HSE06 predicts that SnS2O6F2 [P2_1/c] has a high-frequency relative permittivity of 2.68, an index of refraction of 1.64, a birefringence magnitude of 0.058, a sub-bandgap reflectance of 0.058 and an αel of 13.3 Å³ per formula unit. r2SCAN predicts that Nb5Sb4 [I4/m] has a ħω_p,a of 2.6 eV and an ωp (E ∥ c) of 3.0 eV. r2SCAN predicts that CaY2ZrO6 [R3] has a constant-volume specific heat (Cv, 298 K) of 0.493 J/g·K. r2SCAN predicts that Ti7NbN8 [Fm-3m] has a phonon cutoff energy of 78 meV. r²SCAN + spin-orbit coupling predicts that CB electrons in magnesium silicon diphosphide (MgSiP2) [Pna2_1] has a Seebeck coefficient at 900 K and a carrier concentration of 1e+18 cm⁻³ of -737 μV/K, a Seebeck coefficient at 900 K and a carrier concentration of 1e+19 cm⁻³ of -539 μV/K, a Seebeck coefficient at 900 K and a carrier concentration of 1e+20 cm⁻³ of -342 μV/K and a Seebeck coefficient at 900 K and a carrier concentration of 1e+21 cm⁻³ of -150 μV/K. r2SCAN gives rutile-type PdF2 [P42/mnm] a phonon free energy at 50 K of 44 meV/atom, a phonon free energy at 100 K of 41 meV/atom, a phonon free energy at 200 K of 27 meV/atom, a phonon free energy at 298 K of 3 meV/atom, a phonon free energy at 600 K of -110 meV/atom and a phonon free energy at 1000 K of -318 meV/atom. r2SCAN gives LaYGa2O6 [Pmc2_1] (remark: without LO-TO splitting) a top zone-centre optical mode of 693 cm-1. HSE06 + spin-orbit coupling predicts that Ba5Sb4 [Cmce] has an intrinsic thermopower at 600 K with a scattering rate proportional to the density of states of 539 μV/K and an intrinsic thermopower at 900 K with a scattering rate proportional to the density of states of 329 μV/K. r2SCAN gives aragonite-type lanthanum orthoborate (remark: without LO-TO splitting) a top zone-centre optical mode of 1377 cm-1. r2SCAN gives platinous sulfide (PtS) [P4_2/m] a 1D u_rms(Pt) at 298 K of 0.064 angstrom and a 1D u_rms(S) at 298 K of 0.065 angstrom. r²SCAN+rVV10 predicts that CrNbS5 [P2_1/m] (T = 600 K) (remark: metallic, and in good metals electrons carry most of the heat; the lattice part leaves out scattering by electrons, so may be too high) has a phonon thermal conductivity along the a axis of 1.5 W m-1 K-1, a lattice thermal conductivity along the b axis of 7.3 W m-1 K-1 and a κL along c of 2.8 W m-1 K-1. r2SCAN predicts that Ca2BiO2(AsO4) [Cmc2_1] (T = 600 K) has a median vg of heat-carrying phonons along the direction of lowest κ of 1.7 km s⁻¹ and a median τph (heat carriers, lowest-κ direction) of 2.2 ps. HSE06 + spin-orbit coupling predicts that CB electrons in K2ZrGe2O7 [C2/c] has a Seebeck coefficient at room temperature and a carrier concentration of 1e+18 cm⁻³ of -400 μV/K, a Seebeck coefficient at room temperature and a carrier concentration of 1e+19 cm⁻³ of -210 μV/K, a Seebeck coefficient at room temperature and a carrier concentration of 1e+20 cm⁻³ of -67 μV/K and a Seebeck coefficient at room temperature and a carrier concentration of 1e+21 cm⁻³ of -36 μV/K. r²SCAN+rVV10 predicts that GaGeSe [R-3m] has a volume per atom of 24.1 Å^3/atom. r2SCAN predicts that betaII-lithium zinc orthosilicate (T = 300 K) has a phonon thermal conductivity along the a axis of 19 W m-1 K-1, a lattice thermal conductivity along the b axis of 11 W m-1 K-1 and a κL along c of 17 W m-1 K-1. r²SCAN + spin-orbit coupling predicts that CB electrons in YbMgNiH4 [P2_13] (remark: The undoped crystal's own electrons and holes change the coefficient by 10 μV/K or more up to 10¹⁸ per cm³ at 300 K, up to 10²⁰ at 600 K and up to 10²¹ at 900 K, and the second set's often at heavier doping and lower temperature too. Those values hang on the gap, and on giving electrons and holes the same relaxation time. r2SCAN usually makes a gap too narrow. HSE06 gives these bands a gap of 1.86 eV) has a Seebeck coefficient at 600 K and a carrier concentration of 1e+18 cm⁻³ of -346 μV/K, a Seebeck coefficient at 600 K and a carrier concentration of 1e+19 cm⁻³ of -344 μV/K, a Seebeck coefficient at 600 K and a carrier concentration of 1e+20 cm⁻³ of -322 μV/K and a Seebeck coefficient at 600 K and a carrier concentration of 1e+21 cm⁻³ of -190 μV/K. r²SCAN + spin-orbit coupling predicts that hole carriers in AgTaWO6 [R3] has a Seebeck coefficient at 600 K and a carrier concentration of 1e+18 cm⁻³ of 812 μV/K, a Seebeck coefficient at 600 K and a carrier concentration of 1e+19 cm⁻³ of 614 μV/K, a Seebeck coefficient at 600 K and a carrier concentration of 1e+20 cm⁻³ of 415 μV/K and a Seebeck coefficient at 600 K and a carrier concentration of 1e+21 cm⁻³ of 216 μV/K. r2SCAN gives AgCuAl2O4 [P-6m2] a Δa/a0 in percent at a ΔV/V0 of 1% of 0.40 and a per cent change in c-axis length for a unit-cell volume change of 1 per cent of 0.21. r²SCAN+U gives Fe(TeO3)F [P2_1/c] (T = 600 K) a lattice thermal conductivity of 2.6 W m-1 K-1, a lattice thermal conductivity κl in the absence of isotopic disorder of 2.6 W m-1 K-1, a κph with boundary scattering for 100 nm grains of 2.1 W m-1 K-1, a phonon thermal diffusivity of 0.91 mm²/s, a constant-volume heat capacity of 2.87 MJ/(m³ K) and a heat-capacity-weighted anharmonic linewidth (% of frequency) of 4.3. r²SCAN+rVV10 gives ZnAl2Te4 [P-42m] (remark: without LO-TO splitting) a top zone-centre optical mode of 358 cm-1. r²SCAN + spin-orbit coupling predicts that CB electrons in ordered CdTe0.5S0.5 [I-42d] has a Seebeck coefficient at 900 K and a carrier concentration of 1e+18 cm⁻³ of -372 μV/K, a Seebeck coefficient at 900 K and a carrier concentration of 1e+19 cm⁻³ of -188 μV/K and a Seebeck coefficient at 900 K and a carrier concentration of 1e+20 cm⁻³ of -66 μV/K. r2SCAN predicts that MgP [P4_2/mnm] has a mean on-site interatomic force constant (IFC) for Mg of 95 N/m and a mean on-site interatomic force constant (IFC) for P of 152 N/m. r2SCAN predicts that PbTi2O6 [C2/m] has a one-dimensional root-mean-square displacement of oxygen at 0 K of 5.7 pm, a one-dimensional root-mean-square displacement of oxygen at room temperature of 8.4 pm, a one-dimensional root-mean-square displacement of titanium at 0 K of 3.8 pm, a one-dimensional root-mean-square displacement of titanium at room temperature of 6.6 pm, a one-dimensional root-mean-square displacement of lead at 0 K of 3.1 pm and a one-dimensional root-mean-square displacement of lead at room temperature of 7.5 pm. r2SCAN gives In2IrO6 [Pnnm] (T = 600 K) a frequency ω at which the normalized cumulative κL reaches 50% of 50 cm-1 and a frequency ω at which the normalized cumulative κL reaches 90% of 145 cm-1.